Relaxed structures from a DFT study of an ordered monolayer of the alcohol C4H10O (R-OH → RO* + H*, R = butyl, H* on a surface anion) on bare β-Ga2O3(010)

They can include metastable forms, forms that only their symmetry keeps from distorting, and reference structures, such as a clean host or a free molecule. Many lattices were held, and may come from another functional. Learned potentials proposed many of the starting structures, and made any amorphous part.

A slab (12 C, 24 Ga, 30 H and 39 O atoms), relaxed in rev-vdW-DF2 with the first 20 atoms held:
105
Lattice="2.8843 11.8541 0 -5.7975 0 0 0 0 36" pbc="T T F"
O -4.342 0.069 1.014
O -4.298 3.641 1.036
O -1.664 3.983 1
O -1.263 7.878 1
O 1.372 8.219 1.035
O 1.416 11.791 1.014
Ga -4.383 1.8 1.404
Ga -0.049 4.481 1.366
Ga -2.877 7.38 1.366
Ga 1.456 10.06 1.404
Ga -1.458 0.983 2.488
Ga -2.792 4.064 2.47
Ga -0.135 7.796 2.471
Ga -1.469 10.877 2.488
O 0.099 5.854 2.574
O -3.025 6.006 2.574
O 0.068 2.008 2.723
O -2.979 2.07 2.684
O 0.053 9.79 2.684
O -2.995 9.852 2.723
O -1.495 0.023 4.149
O -1.626 4.055 4.095
O -1.291 7.8 4.106
O 1.314 7.988 4.144
O -1.438 11.843 4.142
O -4.241 3.871 4.152
Ga -0.004 4.916 4.211
Ga -2.92 6.955 4.199
Ga -4.488 1.903 4.275
Ga 1.548 9.959 4.272
Ga -2.8 4.017 5.633
Ga -1.499 1.01 5.714
O -3.051 2.063 5.718
O -2.99 5.917 5.709
O 0.054 5.934 5.732
Ga -0.111 7.838 5.653
O 0.114 9.799 5.707
Ga -1.439 10.843 5.695
O 0.095 1.937 5.796
O -3.034 9.925 5.788
O -1.549 4.055 7.162
O -1.386 7.819 7.184
O 1.355 7.964 7.201
O -4.301 0.015 7.28
O -4.288 3.896 7.256
Ga -2.956 6.88 7.286
O 1.357 11.835 7.301
Ga -4.549 1.946 7.352
Ga 0.021 5.012 7.351
Ga 1.615 9.904 7.352
O -3.157 2.19 8.68
Ga -2.651 4.007 8.674
Ga -0.306 7.814 8.727
O 0.219 9.633 8.666
Ga -1.791 0.979 8.828
Ga -1.158 10.834 8.785
O -3.13 5.849 8.869
O 0.201 6.033 8.897
O -0.097 1.756 8.972
H -4.191 5.933 9.04
O -2.855 10.086 8.952
H -2.624 9.212 9.44
H -0.291 2.607 9.488
O -1.427 3.713 10.086
O -1.613 8.137 10.082
O -0.036 11.795 10.061
H -3.838 1.589 10.988
H -1.541 5.603 10.952
C -1.372 4.549 11.241
H 0.549 9.38 11.223
C -3.37 0.627 11.261
H 0.758 4.845 11.3
C -1.385 8.434 11.454
H -1.443 1.477 11.686
H 0.625 7.663 11.688
H -1.937 9.367 11.708
H -1.251 11.836 11.732
H -2.183 4.257 11.945
C 0.077 8.611 11.862
C -0.03 4.42 11.951
H 0.211 3.348 12.094
H -1.841 7.634 12.077
C -2.18 0.815 12.184
H 1.194 11.69 12.33
H -0.415 6.167 13.154
H 2.191 9.877 13.243
C -0.044 5.138 13.303
H -3.728 5.672 13.34
C 0.187 9.017 13.337
H -2.985 2.424 13.379
C -2.562 1.416 13.537
H -0.338 9.981 13.48
H -3.64 8.177 13.751
C 1.626 9.138 13.835
H -3.366 0.81 13.995
H -0.779 4.647 13.969
C -4.477 5.185 13.987
H -0.357 8.286 13.963
H -0.559 2.102 14.064
H -4.108 4.171 14.212
C -1.372 1.495 14.493
H -0.968 0.491 14.699
H 1.28 5.742 14.936
H 1.663 9.454 14.89
H -1.656 1.945 15.457

A slab (12 C, 24 Ga, 30 H and 39 O atoms), relaxed in rev-vdW-DF2 with the first 20 atoms held:
105
Lattice="2.8843 11.8541 0 -5.7975 0 0 0 0 36" pbc="T T F"
O -4.342 0.069 1.014
O -4.298 3.641 1.036
O -1.664 3.983 1
O -1.263 7.878 1
O 1.372 8.219 1.035
O 1.416 11.791 1.014
Ga -4.383 1.8 1.404
Ga -0.049 4.481 1.366
Ga -2.877 7.38 1.366
Ga 1.456 10.06 1.404
Ga -1.458 0.983 2.488
Ga -2.792 4.064 2.47
Ga -0.135 7.796 2.471
Ga -1.469 10.877 2.488
O 0.099 5.854 2.574
O -3.025 6.006 2.574
O 0.068 2.008 2.723
O -2.979 2.07 2.684
O 0.053 9.79 2.684
O -2.995 9.852 2.723
O -1.629 4.056 4.103
O -1.326 7.787 4.071
O 1.278 7.987 4.117
O -1.499 0.052 4.155
O -4.239 3.87 4.171
Ga -0.003 4.902 4.216
Ga -2.957 6.949 4.193
Ga 1.517 9.987 4.213
O -1.449 11.825 4.174
Ga -4.466 1.892 4.299
Ga -0.154 7.8 5.586
O 0.026 9.806 5.638
Ga -1.473 1.065 5.729
O -3.033 2.084 5.719
Ga -2.787 4.028 5.655
O -3.012 5.931 5.714
O 0.05 5.91 5.747
O -3.102 9.9 5.743
Ga -1.535 10.874 5.782
O 0.174 1.885 5.856
O -1.416 7.906 7.092
O 1.293 7.991 7.133
Ga 1.325 9.966 7.095
O -1.56 4.115 7.189
O 1.346 11.843 7.249
Ga -2.974 6.948 7.263
O -4.289 3.877 7.398
Ga 0.028 5.032 7.408
Ga -4.501 1.842 7.474
O -1.493 11.692 7.467
O -2.976 2.043 8.614
Ga -0.285 7.946 8.603
Ga -2.695 3.928 8.677
O 0.342 9.735 8.704
O -3.115 5.918 8.838
O -0.093 1.918 8.916
O 0.119 6.164 8.908
Ga -1.608 0.748 8.968
H -4.116 6.023 9.07
Ga -1.311 10.748 9.151
H -0.326 2.764 9.384
O -1.718 8.845 9.702
O 2.649 11.238 9.703
H 2.112 10.447 9.924
O -1.671 3.77 10.238
O -0.096 11.783 10.247
H -2.549 7.267 10.711
H -3.533 8.737 10.727
H -1.082 5.686 10.769
C -2.493 8.361 10.814
H -3.15 1.845 11.061
C -1.605 4.818 11.207
H -4.566 0.788 11.3
C -3.464 0.817 11.305
H 0.747 3.264 11.541
H -2.627 5.14 11.485
H 0.184 9.091 11.734
H 1.074 4.988 11.772
H -0.241 7.377 11.87
H 1.909 11.47 12.089
C -1.904 8.74 12.167
H -1.005 1.36 12.337
C 0.616 4.1 12.251
C -0.423 8.374 12.316
H -2.045 9.821 12.357
C -0.871 4.368 12.46
C -2.912 0.395 12.658
C -1.384 0.403 12.745
H -1.355 3.464 12.873
H -2.498 8.21 12.938
H -0.411 11.248 12.928
H -0.994 5.162 13.224
H -3.325 1.098 13.406
H -3.406 3.563 13.422
C -4.472 3.789 13.568
C 0.035 8.366 13.775
H 1.114 8.165 13.862
H -4.936 2.923 14.069
H -5.57 0.212 14.214
C -0.873 0.208 14.173
H -4.541 4.645 14.261
H -0.499 7.59 14.349
H -0.165 9.334 14.264
H 1.666 11.102 14.591
H -1.237 1.009 14.838

A slab (12 C, 24 Ga, 30 H and 39 O atoms), relaxed in rev-vdW-DF2 with the first 20 atoms held:
105
Lattice="2.8843 11.8541 0 -5.7975 0 0 0 0 36" pbc="T T F"
O -4.342 0.069 1.014
O -4.298 3.641 1.036
O -1.664 3.983 1
O -1.263 7.878 1
O 1.372 8.219 1.035
O 1.416 11.791 1.014
Ga -4.383 1.8 1.404
Ga -0.049 4.481 1.366
Ga -2.877 7.38 1.366
Ga 1.456 10.06 1.404
Ga -1.458 0.983 2.488
Ga -2.792 4.064 2.47
Ga -0.135 7.796 2.471
Ga -1.469 10.877 2.488
O 0.099 5.854 2.574
O -3.025 6.006 2.574
O 0.068 2.008 2.723
O -2.979 2.07 2.684
O 0.053 9.79 2.684
O -2.995 9.852 2.723
O -1.633 4.059 4.119
O -1.322 7.803 4.072
O 1.29 7.983 4.12
O -1.493 0.047 4.16
O -4.232 3.873 4.166
Ga -0.001 4.902 4.221
Ga -2.944 6.947 4.187
O -1.438 11.836 4.154
Ga -4.475 1.902 4.277
Ga 1.537 9.983 4.256
Ga -0.134 7.82 5.566
Ga -1.46 1.028 5.742
O -3.031 2.067 5.732
Ga -2.788 4.032 5.682
O -3.004 5.934 5.706
O 0.098 9.806 5.691
Ga -1.473 10.836 5.72
O 0.142 1.949 5.814
O 0.033 5.909 5.761
O -3.07 9.914 5.766
O -1.414 7.884 7.097
O 1.305 7.981 7.121
O -1.511 0.028 7.326
Ga -4.424 1.888 7.342
O -4.225 3.915 7.319
O -1.584 4.088 7.258
Ga -2.96 6.931 7.254
Ga 1.5 9.972 7.289
O -1.442 11.783 7.336
Ga 0.027 4.957 7.397
Ga -0.122 7.806 8.442
O -3.046 2.081 8.682
O 0.063 9.616 8.706
O 0.051 2.023 8.826
Ga -2.739 3.994 8.766
O -3.065 9.81 8.845
Ga -1.575 1.033 8.929
O -3.109 5.99 8.851
O 0.099 6.069 8.925
Ga -1.406 10.752 8.893
H -4.097 6.047 9.11
H -5.221 1.84 9.638
H 2.212 10.264 9.576
O 1.541 11.769 10.345
O -2.223 3.83 10.501
O -1.367 11.54 10.522
H -2.039 5.863 11.005
H -1.07 8.647 11.045
H 0.345 9.713 11.214
C -1.887 4.854 11.431
C -1.582 0.402 11.679
H -2.603 0.82 11.737
H -0.794 2.409 11.696
H -0.804 4.769 11.671
C -0.621 9.448 11.673
C -1.524 10.684 11.657
H -2.583 10.37 11.765
H -5.356 1.147 11.912
C -0.584 1.44 12.184
H 1.336 11.369 12.339
H 0.243 6.902 12.417
H -3.782 4.827 12.452
H -1.285 11.299 12.546
H 1.58 8.056 12.628
C -2.714 4.672 12.699
H -2.624 3.617 13.015
C 0.613 7.728 13.047
C -0.377 8.891 13.074
H -1.33 8.574 13.535
H -2.474 6.644 13.554
C -0.693 1.583 13.705
H 0.021 9.7 13.714
H 0.102 3.609 13.806
C -2.298 5.593 13.844
H -1.733 1.844 13.981
H -1.209 5.502 14.011
H -4.482 2.343 14.064
H 0.801 7.325 14.054
H -0.494 0.601 14.175
C 0.27 2.624 14.27
H -4.124 5.344 15.018
C -3.032 5.287 15.15
H 0.159 2.74 15.36
H -2.798 4.269 15.504
H -2.752 5.992 15.949

A slab (8 C, 24 Ga, 20 H and 38 O atoms), relaxed in rev-vdW-DF2 with the first 20 atoms held:
90
Lattice="2.8843 11.8541 0 -5.7975 0 0 0 0 36" pbc="T T F"
O -4.342 0.069 1.014
O -4.298 3.641 1.036
O -1.664 3.983 1
O -1.263 7.878 1
O 1.372 8.219 1.035
O 1.416 11.791 1.014
Ga -4.383 1.8 1.404
Ga -0.049 4.481 1.366
Ga -2.877 7.38 1.366
Ga 1.456 10.06 1.404
Ga -1.458 0.983 2.488
Ga -2.792 4.064 2.47
Ga -0.135 7.796 2.471
Ga -1.469 10.877 2.488
O 0.099 5.854 2.574
O -3.025 6.006 2.574
O 0.068 2.008 2.723
O -2.979 2.07 2.684
O 0.053 9.79 2.684
O -2.995 9.852 2.723
O -1.469 0.026 4.147
O -1.639 4.103 4.131
O -1.302 7.765 4.102
O 1.288 7.956 4.138
O -1.417 11.843 4.146
Ga -4.477 1.913 4.243
O -4.228 3.898 4.172
Ga 0.002 4.934 4.23
Ga -2.939 6.938 4.208
Ga 1.536 9.952 4.237
Ga -0.154 7.82 5.644
Ga -1.443 1.012 5.726
O -3.012 2.074 5.674
Ga -2.78 4.068 5.694
O -2.963 9.807 5.658
O 0.133 9.762 5.685
Ga -1.402 10.821 5.704
O 0.109 2.01 5.767
O 0.03 5.904 5.8
O -2.994 5.984 5.781
Ga -4.322 1.88 7.167
O -1.369 7.91 7.244
Ga 1.784 9.937 7.219
O -1.615 11.849 7.232
O 1.192 11.754 7.196
O -4.261 3.836 7.313
O -1.609 3.979 7.283
Ga -2.97 6.996 7.347
O 1.251 8.045 7.297
Ga -0.008 4.881 7.391
O -3.149 1.992 8.659
Ga -0.162 7.646 8.651
Ga -2.778 3.905 8.808
O -3.081 5.917 8.835
O -3.12 9.86 8.822
O 0.137 5.879 8.926
Ga -1.979 0.601 8.969
Ga -2.13 11.375 9.038
H -4.063 5.934 9.121
O -0.282 0.942 9.52
O -0.378 11.28 9.776
H -0.149 10.279 9.925
O -0.081 8.792 10.047
O -2.477 4.06 10.588
H -4.532 2.312 10.929
H -2.093 7.293 11.039
H -1.988 2.086 11.135
H 1.109 7.414 11.109
C 0.522 8.332 11.294
C -2.554 2.969 11.501
H -0.983 6.064 11.634
H 1.226 9.121 11.61
C -3.982 2.566 11.853
C -1.533 6.974 11.936
H -0.172 0.615 12.195
H -4.501 3.435 12.302
C -0.549 8.073 12.34
H -3.45 0.536 12.366
H -2.021 3.299 12.415
H -1.091 9.016 12.547
H -3.234 5.856 12.705
C -4.023 1.372 12.812
C -2.523 6.626 13.045
C -5.445 0.9 13.121
H -0.033 7.793 13.279
H -3.099 7.513 13.363
H -0.238 1.701 13.598
H -5.445 0.034 13.802
H -3.503 1.633 13.752
H -2.003 6.237 13.937

A slab (8 C, 24 Ga, 20 H and 38 O atoms), relaxed in rev-vdW-DF2 with the first 20 atoms held:
90
Lattice="2.8843 11.8541 0 -5.7975 0 0 0 0 36" pbc="T T F"
O -4.342 0.069 1.014
O -4.298 3.641 1.036
O -1.664 3.983 1
O -1.263 7.878 1
O 1.372 8.219 1.035
O 1.416 11.791 1.014
Ga -4.383 1.8 1.404
Ga -0.049 4.481 1.366
Ga -2.877 7.38 1.366
Ga 1.456 10.06 1.404
Ga -1.458 0.983 2.488
Ga -2.792 4.064 2.47
Ga -0.135 7.796 2.471
Ga -1.469 10.877 2.488
O 0.099 5.854 2.574
O -3.025 6.006 2.574
O 0.068 2.008 2.723
O -2.979 2.07 2.684
O 0.053 9.79 2.684
O -2.995 9.852 2.723
O -4.239 3.873 4.128
O -1.605 4.073 4.064
O -1.297 7.795 4.107
O -1.494 0.014 4.15
Ga 0.013 4.927 4.195
Ga -2.922 6.943 4.213
O 1.318 7.991 4.171
O -1.442 11.825 4.151
Ga -4.495 1.882 4.302
Ga 1.562 9.963 4.29
Ga -2.8 3.989 5.545
Ga -0.125 7.858 5.647
Ga -1.516 1.001 5.722
O -3.035 2.073 5.665
O -2.994 5.903 5.731
O 0.058 5.948 5.717
O 0.114 9.797 5.73
Ga -1.433 10.86 5.727
O 0.087 1.917 5.808
O -3.031 9.929 5.828
O -1.581 4.009 7.123
O -4.368 3.851 7.176
O -1.372 7.777 7.193
O -4.276 0.044 7.299
O -1.547 0.016 7.335
Ga -0.041 4.973 7.276
Ga -2.961 6.858 7.34
O 1.352 7.962 7.298
Ga 1.649 9.947 7.412
Ga -4.744 1.913 7.513
Ga -2.906 4.059 8.43
Ga -0.272 7.868 8.705
O 0.249 9.683 8.709
O -3.133 2.3 8.796
Ga -1.096 10.92 8.835
Ga -1.697 1.113 8.86
O -3.097 5.804 8.892
O 0.158 5.966 8.87
O -0.071 1.859 9.022
O -2.766 10.073 8.971
H 1.177 5.897 9.067
H -2.555 9.216 9.476
O -2.885 0.054 10.08
O -1.493 8.044 10.141
H -4.282 1.444 10.808
H 1.057 7.942 11.002
C -3.49 0.784 11.196
H -2.003 2.343 11.306
H -0.359 5.803 11.276
C -0.992 8.48 11.408
H -0.815 9.578 11.405
H -3.619 5.747 11.459
H -3.941 0.013 11.848
H -0.788 0.176 11.759
C 0.307 7.786 11.81
C -2.44 1.563 11.963
C 0.168 6.293 12.111
H -1.777 8.275 12.162
C -4.273 5.622 12.338
H -4.383 4.544 12.535
C -1.32 0.712 12.565
H 0.114 2.34 12.732
H 0.729 8.309 12.69
H -2.962 2.115 12.767
H -0.473 6.168 13.004
H -3.748 6.066 13.201
H 1.119 11.786 13.211
C -0.337 1.561 13.368
H -5.319 0.954 13.791
H -0.843 2.069 14.204

A slab (8 C, 24 Ga, 20 H and 38 O atoms), relaxed in rev-vdW-DF2 with the first 20 atoms held:
90
Lattice="2.8843 11.8541 0 -5.7975 0 0 0 0 36" pbc="T T F"
O -4.342 0.069 1.014
O -4.298 3.641 1.036
O -1.664 3.983 1
O -1.263 7.878 1
O 1.372 8.219 1.035
O 1.416 11.791 1.014
Ga -4.383 1.8 1.404
Ga -0.049 4.481 1.366
Ga -2.877 7.38 1.366
Ga 1.456 10.06 1.404
Ga -1.458 0.983 2.488
Ga -2.792 4.064 2.47
Ga -0.135 7.796 2.471
Ga -1.469 10.877 2.488
O 0.099 5.854 2.574
O -3.025 6.006 2.574
O 0.068 2.008 2.723
O -2.979 2.07 2.684
O 0.053 9.79 2.684
O -2.995 9.852 2.723
O -1.47 0.028 4.146
O -1.641 4.103 4.134
O -1.301 7.762 4.102
O 1.287 7.954 4.137
O -1.417 11.845 4.144
Ga -4.479 1.915 4.244
O -4.229 3.898 4.175
Ga 0.001 4.935 4.233
Ga -2.938 6.938 4.207
Ga 1.534 9.953 4.235
Ga -0.151 7.818 5.645
Ga -1.447 1.015 5.724
O -3.016 2.078 5.676
Ga -2.784 4.069 5.698
O -2.964 9.805 5.654
O 0.133 9.763 5.678
Ga -1.404 10.819 5.7
O 0.106 2.011 5.769
O 0.021 5.899 5.807
O -3.003 5.984 5.781
Ga -4.326 1.874 7.171
O -1.373 7.92 7.237
Ga 1.78 9.938 7.213
O -1.609 11.843 7.23
O 1.193 11.752 7.19
O -4.281 3.832 7.326
O -1.634 3.987 7.306
Ga -2.976 7.009 7.338
O 1.24 8.048 7.29
Ga -0.028 4.884 7.407
O -3.134 1.985 8.65
Ga -0.174 7.649 8.65
Ga -2.839 3.912 8.814
O -3.067 5.945 8.831
O -3.121 9.856 8.816
O 0.125 5.885 8.935
Ga -1.967 0.594 8.963
Ga -2.121 11.364 9.034
H -4.028 5.966 9.156
O -0.268 0.936 9.508
O -0.368 11.276 9.775
H -0.139 10.273 9.931
O -0.079 8.791 10.051
O -2.886 4.101 10.615
H -2.13 7.347 11.043
H -3.45 2.13 11.089
H 1.099 7.392 11.094
H -0.893 2.46 11.17
C 0.521 8.312 11.292
C -2.943 3.008 11.535
H -1.034 6.075 11.571
H 1.233 9.091 11.616
C -1.56 6.983 11.916
C -1.557 2.62 12.039
H -2.091 0.547 12.338
C -0.547 8.048 12.339
H -5.375 0.663 12.353
H -3.58 3.339 12.379
H -1.127 3.464 12.611
H -1.066 8.997 12.577
H -3.27 5.874 12.673
C -1.569 1.35 12.894
C -2.535 6.611 13.031
C -0.162 0.877 13.263
H -0.03 7.731 13.265
H -3.08 7.496 13.4
H -2.164 1.52 13.81
H 0.382 1.65 13.83
H -2.004 6.17 13.892
H 2.697 11.819 13.879

A slab (8 C, 24 Ga, 20 H and 38 O atoms), relaxed in rev-vdW-DF2 with the first 20 atoms held:
90
Lattice="2.8843 11.8541 0 -5.7975 0 0 0 0 36" pbc="T T F"
O -4.342 0.069 1.014
O -4.298 3.641 1.036
O -1.664 3.983 1
O -1.263 7.878 1
O 1.372 8.219 1.035
O 1.416 11.791 1.014
Ga -4.383 1.8 1.404
Ga -0.049 4.481 1.366
Ga -2.877 7.38 1.366
Ga 1.456 10.06 1.404
Ga -1.458 0.983 2.488
Ga -2.792 4.064 2.47
Ga -0.135 7.796 2.471
Ga -1.469 10.877 2.488
O 0.099 5.854 2.574
O -3.025 6.006 2.574
O 0.068 2.008 2.723
O -2.979 2.07 2.684
O 0.053 9.79 2.684
O -2.995 9.852 2.723
O -1.337 7.783 4.049
O -1.62 4.066 4.093
O 1.305 7.98 4.134
O -1.433 11.84 4.149
O -1.483 0.041 4.158
O -4.239 3.874 4.175
Ga 0.002 4.921 4.212
Ga -2.951 6.921 4.21
Ga -4.485 1.892 4.289
Ga 1.572 9.982 4.307
Ga -0.156 7.875 5.524
Ga -2.781 4.001 5.631
Ga -1.489 1.007 5.739
O -3.047 2.064 5.723
O -2.97 5.91 5.739
O 0.065 5.96 5.741
O 0.119 9.78 5.662
Ga -1.403 10.849 5.721
O 0.115 1.935 5.826
O -3.012 9.941 5.813
O -1.533 3.97 7.142
O -1.355 7.906 7.083
O 1.469 7.976 7.237
O -4.276 3.935 7.34
Ga 0.004 4.952 7.309
Ga -2.859 6.848 7.342
O -1.363 11.844 7.32
O 1.362 11.823 7.31
Ga -4.553 1.907 7.403
Ga 1.86 9.959 7.534
Ga -0.023 7.871 8.381
O -3.149 2.19 8.679
Ga -2.666 4.016 8.682
Ga -1.791 0.972 8.847
O 0.24 9.602 8.809
O -2.724 5.895 8.905
O -0.174 6.082 8.9
Ga -1.202 10.795 8.872
O -0.09 1.74 8.969
O -2.81 10.01 9.032
H -1.22 5.98 9.094
H -0.292 2.594 9.49
O -1.348 3.705 10.039
O -0.02 11.849 10.087
H 1.313 10.414 10.853
C 0.539 11.11 11.218
H -3.479 2.491 11.283
C -1.326 4.323 11.325
H -1.929 5.253 11.309
H -1.067 9.674 11.255
H -0.283 4.615 11.554
H -1.875 0.009 11.877
C -0.566 10.376 11.953
C -3.334 3.025 12.239
H -3.925 3.959 12.172
H -1.337 11.098 12.281
H -1.244 2.467 12.412
C -1.858 3.389 12.408
H 0.775 8.916 12.814
H -1.567 8.025 13.117
H -4.912 1.879 13.232
C -0.041 9.581 13.151
C -3.861 2.166 13.389
H -1.702 3.872 13.392
H -3.273 1.239 13.491
C -1.135 8.753 13.824
H 0.408 10.277 13.883
H -1.955 9.396 14.182
H -3.799 2.702 14.35
H -0.744 8.194 14.687

A slab (4 C, 24 Ga, 10 H and 37 O atoms), relaxed in rev-vdW-DF2 with the first 20 atoms held:
75
Lattice="2.8843 11.8541 0 -5.7975 0 0 0 0 36" pbc="T T F"
O -4.342 0.069 1.014
O -4.298 3.641 1.036
O -1.664 3.983 1
O -1.263 7.878 1
O 1.372 8.219 1.035
O 1.416 11.791 1.014
Ga -4.383 1.8 1.404
Ga -0.049 4.481 1.366
Ga -2.877 7.38 1.366
Ga 1.456 10.06 1.404
Ga -1.458 0.983 2.488
Ga -2.792 4.064 2.47
Ga -0.135 7.796 2.471
Ga -1.469 10.877 2.488
O 0.099 5.854 2.574
O -3.025 6.006 2.574
O 0.068 2.008 2.723
O -2.979 2.07 2.684
O 0.053 9.79 2.684
O -2.995 9.852 2.723
O -1.477 0.018 4.145
O -4.218 3.889 4.138
O -1.608 4.08 4.076
O -1.302 7.784 4.114
Ga -4.479 1.884 4.23
Ga 0.018 4.937 4.212
Ga -2.936 6.946 4.235
O 1.292 7.972 4.163
O -1.41 11.82 4.159
Ga 1.553 9.949 4.255
Ga -2.778 4.059 5.579
Ga -1.454 1 5.726
O 0.106 1.976 5.736
O -3.029 2.053 5.661
Ga -0.17 7.827 5.679
O -2.969 9.861 5.705
Ga -1.393 10.838 5.749
O 0.037 5.917 5.76
O -2.97 5.967 5.801
O 0.149 9.769 5.754
Ga -4.346 1.905 7.149
O -1.579 3.865 7.121
O -4.311 3.838 7.171
O 1.192 11.8 7.24
O -4.459 0.042 7.283
Ga -0.059 4.902 7.337
O -1.345 7.885 7.289
Ga 1.763 9.923 7.265
O 1.319 7.997 7.35
Ga -2.922 6.886 7.475
Ga -2.881 4.034 8.496
Ga -0.087 7.562 8.688
O -3.167 2.179 8.766
O -2.912 5.781 8.941
O 0.021 5.776 8.899
O -3.148 9.935 8.872
Ga -1.996 0.71 8.984
Ga -2.167 11.448 9.077
O -0.293 1.051 9.525
O -0.393 11.375 9.792
H -0.149 10.37 9.866
O -0.073 8.828 10.005
H 0.944 6.437 11.007
H -1.595 6.954 11.065
H 1.708 8.796 11.094
C 0.64 8.557 11.248
H -0.744 4.632 11.399
C 0.467 7.126 11.73
C -0.99 6.713 11.956
H 0.222 9.268 11.984
C -1.133 5.22 12.247
H -2.186 4.94 12.404
H 1.042 7.023 12.67
H -1.414 7.309 12.787
H -0.568 4.926 13.146

A slab (4 C, 24 Ga, 10 H and 37 O atoms), relaxed in rev-vdW-DF2 with the first 20 atoms held:
75
Lattice="2.8843 11.8541 0 -5.7975 0 0 0 0 36" pbc="T T F"
O -4.342 0.069 1.014
O -4.298 3.641 1.036
O -1.664 3.983 1
O -1.263 7.878 1
O 1.372 8.219 1.035
O 1.416 11.791 1.014
Ga -4.383 1.8 1.404
Ga -0.049 4.481 1.366
Ga -2.877 7.38 1.366
Ga 1.456 10.06 1.404
Ga -1.458 0.983 2.488
Ga -2.792 4.064 2.47
Ga -0.135 7.796 2.471
Ga -1.469 10.877 2.488
O 0.099 5.854 2.574
O -3.025 6.006 2.574
O 0.068 2.008 2.723
O -2.979 2.07 2.684
O 0.053 9.79 2.684
O -2.995 9.852 2.723
O -1.478 0.019 4.145
O -4.218 3.889 4.14
O -1.606 4.08 4.076
O -1.304 7.781 4.109
Ga -4.48 1.886 4.232
Ga 0.019 4.939 4.217
Ga -2.938 6.944 4.234
O 1.292 7.971 4.161
O -1.41 11.822 4.157
Ga 1.552 9.95 4.256
Ga -2.773 4.058 5.58
Ga -1.456 1.001 5.726
O 0.105 1.976 5.738
O -3.03 2.057 5.665
Ga -0.172 7.829 5.67
O 0.147 9.768 5.747
O -2.969 9.862 5.704
Ga -1.392 10.838 5.745
O 0.034 5.918 5.767
O -2.978 5.963 5.799
O -1.576 3.87 7.125
Ga -4.353 1.907 7.154
O -4.317 3.841 7.182
O 1.196 11.796 7.239
O -4.45 0.041 7.28
O -1.357 7.886 7.27
O 1.315 8.003 7.344
Ga 1.772 9.923 7.269
Ga -0.061 4.91 7.355
Ga -2.932 6.885 7.47
Ga -2.883 4.036 8.497
Ga -0.106 7.568 8.665
O -3.162 2.178 8.763
O -2.885 5.784 8.937
O 0.045 5.793 8.917
O -3.144 9.94 8.879
Ga -1.985 0.714 8.977
Ga -2.155 11.449 9.073
O -0.278 1.062 9.504
O -0.381 11.381 9.796
H -0.14 10.377 9.874
O -0.073 8.826 9.977
H 0.95 7.437 11.184
H -2.189 7.801 11.211
C 0.527 8.455 11.252
H -0.679 5.802 11.441
H 1.367 9.148 11.43
H -2.237 5.49 12.225
C -1.703 7.597 12.182
C -1.332 6.115 12.271
C -0.514 8.55 12.357
H -0.875 9.593 12.406
H -2.454 7.834 12.956
H -0.817 5.892 13.22
H -0.005 8.346 13.318

A slab (4 C, 24 Ga, 10 H and 37 O atoms), relaxed in rev-vdW-DF2 with the first 20 atoms held:
75
Lattice="2.8843 11.8541 0 -5.7975 0 0 0 0 36" pbc="T T F"
O -4.342 0.069 1.014
O -4.298 3.641 1.036
O -1.664 3.983 1
O -1.263 7.878 1
O 1.372 8.219 1.035
O 1.416 11.791 1.014
Ga -4.383 1.8 1.404
Ga -0.049 4.481 1.366
Ga -2.877 7.38 1.366
Ga 1.456 10.06 1.404
Ga -1.458 0.983 2.488
Ga -2.792 4.064 2.47
Ga -0.135 7.796 2.471
Ga -1.469 10.877 2.488
O 0.099 5.854 2.574
O -3.025 6.006 2.574
O 0.068 2.008 2.723
O -2.979 2.07 2.684
O 0.053 9.79 2.684
O -2.995 9.852 2.723
O -1.487 0.002 4.126
O -1.619 4.102 4.087
O -1.323 7.772 4.104
O -1.415 11.836 4.139
O -4.237 3.904 4.155
Ga 0.006 4.957 4.228
Ga -2.952 6.918 4.242
O 1.288 7.959 4.16
Ga -4.499 1.901 4.275
Ga 1.569 9.936 4.259
Ga -2.79 4.033 5.593
Ga -1.527 1.035 5.662
O -3.079 2.082 5.682
Ga -0.203 7.842 5.653
O 0.173 9.749 5.728
O -2.928 9.843 5.702
Ga -1.354 10.833 5.694
O 0.06 1.962 5.757
O 0.049 5.945 5.784
O -2.985 5.959 5.825
O -1.577 3.9 7.125
O -4.3 0.02 7.219
O 1.266 11.791 7.16
Ga -4.609 1.899 7.342
O -4.372 3.812 7.263
O -1.335 7.913 7.283
Ga 1.855 9.955 7.282
Ga -0.069 4.949 7.382
Ga -2.9 6.885 7.493
O 1.384 8.074 7.455
Ga -2.881 4.032 8.498
Ga -0.062 7.624 8.693
Ga -1.809 0.812 8.814
O -3.066 2.188 8.803
O -2.896 5.779 8.949
O 0.026 5.844 8.936
O 0.011 1.29 9.022
O -3.175 10.154 8.966
Ga -1.939 11.47 8.992
O -0.171 11.463 9.746
H 0.059 10.485 9.928
O -0.157 8.821 10.072
H -2.635 8.54 10.893
H -0.503 7.121 11.256
C -0.556 8.22 11.344
H -1.565 10.778 11.624
H 1.72 10.474 11.688
C -1.96 8.644 11.761
H 0.189 8.532 12.097
C -2.041 10.066 12.323
H -2.316 7.932 12.529
C 2.325 10.514 12.608
H 2.29 11.543 12.998
H -1.436 10.126 13.247
H 1.844 9.858 13.352
